DFT results

Nb9B2N8 [P-6m2], dilute Cu solute by DFT (r2SCAN) → solution energy of Cu relative to its pure element 1.25 eV, dissolution energy of copper at saturation 1.25 eV, ΔV per Cu atom -2.4 Å^3, ΔH_sol(saturation) − ΔH_sol(elemental reference) 0.00 eV
ScHfCN [P4/mmm], Cu in dilute solid solution by DFT (r2SCAN) → solution energy of Cu relative to its pure element 1.62 eV, dissolution energy of copper at saturation 1.94 eV, ΔV per Cu atom 11.3 Å^3, ΔH_sol(saturation) − ΔH_sol(elemental reference) 0.32 eV
Ti6N5 [C2/m], Cu in dilute solid solution by DFT-PBEsol → solution energy of Cu relative to its pure element 2.80 eV, dissolution energy of copper at saturation 2.80 eV, ΔV per Cu atom 0.5 Å^3, ΔH_sol(saturation) − ΔH_sol(elemental reference) 0.00 eV
Hf2Ta4C5 [C2], Cu in dilute solid solution by DFT (r2SCAN) → solution energy of Cu relative to its pure element 3.37 eV, dissolution energy of copper at saturation 3.37 eV, ΔV per Cu atom -2.4 Å^3, ΔH_sol(saturation) − ΔH_sol(elemental reference) 0.00 eV
Nb3WB4 [Amm2], Cu in dilute solid solution by DFT (r2SCAN) → solution energy of Cu relative to its pure element 1.39 eV, dissolution energy of copper at saturation 1.39 eV, ΔV per Cu atom 7.1 Å^3, ΔH_sol(saturation) − ΔH_sol(elemental reference) 0.00 eV
HfTi2TaNbC4N [Imm2], Cu in dilute solid solution by DFT (r2SCAN) → solution energy of Cu relative to its pure element 2.69 eV, dissolution energy of copper at saturation 2.69 eV, ΔV per Cu atom 1.5 Å^3, ΔH_sol(saturation) − ΔH_sol(elemental reference) 0.00 eV
Co3Ni [P63/mmc], Cu in dilute solid solution by DFT (r2SCAN) → solution energy of Cu relative to its pure element 0.27 eV, dissolution energy of copper at saturation 0.27 eV, ΔV per Cu atom 1.3 Å^3, ΔH_sol(saturation) − ΔH_sol(elemental reference) 0.00 eV
AlB2-type UB2, Cu in dilute solid solution by DFT (r2SCAN) → solution energy of Cu relative to its pure element 2.60 eV, dissolution energy of copper at saturation 2.60 eV, ΔV per Cu atom 10.1 Å^3, ΔH_sol(saturation) − ΔH_sol(elemental reference) 0.00 eV
V3B4 [Immm], Cu in dilute solid solution by DFT (r2SCAN) → solution energy of Cu relative to its pure element 1.59 eV, dissolution energy of copper at saturation 1.59 eV, ΔV per Cu atom 0.2 Å^3, ΔH_sol(saturation) − ΔH_sol(elemental reference) 0.00 eV
Ta4GaC3 [P63/mmc], Cu in dilute solid solution by DFT (r2SCAN) → solution energy of Cu relative to its pure element 0.17 eV, dissolution energy of copper at saturation 0.22 eV, ΔV per Cu atom -1.3 Å^3, ΔH_sol(saturation) − ΔH_sol(elemental reference) 0.05 eV
ZrTiN2 [P63/mmc], dilute Cu solute by DFT (r2SCAN) → solution energy of Cu relative to its pure element 1.40 eV, dissolution energy of copper at saturation 1.40 eV, ΔV per Cu atom -2.4 Å^3, ΔH_sol(saturation) − ΔH_sol(elemental reference) 0.00 eV
Hf3Ti3C2N3 [P21/m], Cu in dilute solid solution by DFT (r2SCAN) → solution energy of Cu relative to its pure element 2.73 eV, dissolution energy of copper at saturation 2.84 eV, ΔV per Cu atom 10.2 Å^3, ΔH_sol(saturation) − ΔH_sol(elemental reference) 0.11 eV
PaB2C [I41/amd], dilute Cu solute by DFT (r2SCAN) → solution energy of Cu relative to its pure element 1.25 eV, dissolution energy of copper at saturation 1.25 eV, ΔV per Cu atom 7.8 Å^3, ΔH_sol(saturation) − ΔH_sol(elemental reference) 0.00 eV
L21 Co2TiGa, Cu in dilute solid solution by DFT (r2SCAN) → solution energy of Cu relative to its pure element 0.17 eV, dissolution energy of copper at saturation 0.17 eV, ΔV per Cu atom -2.1 Å^3, ΔH_sol(saturation) − ΔH_sol(elemental reference) 0.00 eV
WCoRu2 [Cmcm], Cu in dilute solid solution by DFT (r2SCAN) → solution energy of Cu relative to its pure element 0.19 eV, dissolution energy of copper at saturation 0.19 eV, ΔV per Cu atom 0.5 Å^3, ΔH_sol(saturation) − ΔH_sol(elemental reference) 0.00 eV
ScZr4N [C2/c], Cu in dilute solid solution by DFT (r2SCAN) → solution energy of Cu relative to its pure element 1.10 eV, dissolution energy of copper at saturation 1.63 eV, ΔV per Cu atom 9.7 Å^3, ΔH_sol(saturation) − ΔH_sol(elemental reference) 0.53 eV
Zr4Ge3 [I-43d], Cu in dilute solid solution by DFT (r2SCAN) → solution energy of Cu relative to its pure element 0.79 eV, dissolution energy of copper at saturation 0.87 eV, ΔV per Cu atom -1.4 Å^3, ΔH_sol(saturation) − ΔH_sol(elemental reference) 0.07 eV
Zr5CN4 [C2/m], Cu in dilute solid solution by DFT (r2SCAN) → solution energy of Cu relative to its pure element 1.88 eV, dissolution energy of copper at saturation 1.88 eV, ΔV per Cu atom -0.9 Å^3, ΔH_sol(saturation) − ΔH_sol(elemental reference) 0.00 eV
Ti2BC [C2/m], Cu in dilute solid solution by DFT (r2SCAN) → solution energy of Cu relative to its pure element 2.15 eV, dissolution energy of copper at saturation 2.25 eV, ΔV per Cu atom 10.0 Å^3, ΔH_sol(saturation) − ΔH_sol(elemental reference) 0.10 eV
Ti4C3As [P63/mmc], Cu in dilute solid solution by DFT (r2SCAN) → solution energy of Cu relative to its pure element 0.59 eV, dissolution energy of copper at saturation 0.59 eV, ΔV per Cu atom -0.7 Å^3, ΔH_sol(saturation) − ΔH_sol(elemental reference) 0.00 eV
HfTaNbC3 [C2/c], dilute Cu solute by DFT (r2SCAN) → solution energy of Cu relative to its pure element 3.13 eV, dissolution energy of copper at saturation 3.13 eV, ΔV per Cu atom 8.7 Å^3, ΔH_sol(saturation) − ΔH_sol(elemental reference) 0.00 eV
Ti8C3N4 [R-3m], Cu in dilute solid solution by DFT-PBEsol → solution energy of Cu relative to its pure element 3.13 eV, dissolution energy of copper at saturation 3.13 eV, ΔV per Cu atom 9.2 Å^3, ΔH_sol(saturation) − ΔH_sol(elemental reference) 0.00 eV
Ti7C6 [P-1], Cu in dilute solid solution by DFT (r2SCAN) → solution energy of Cu relative to its pure element 2.85 eV, dissolution energy of copper at saturation 2.85 eV, ΔV per Cu atom 9.1 Å^3, ΔH_sol(saturation) − ΔH_sol(elemental reference) 0.00 eV
YCo2B2 [I4/mmm], Cu in dilute solid solution by DFT (r2SCAN) → solution energy of Cu relative to its pure element 0.87 eV, dissolution energy of copper at saturation 1.04 eV, ΔV per Cu atom -0.7 Å^3, ΔH_sol(saturation) − ΔH_sol(elemental reference) 0.17 eV